DFT results

SrAg<sub>4</sub>PBi in R3m, No. 160 by PBEsol -> density of states within about 0.2 eV of the Fermi level 0.195 states/eV per atom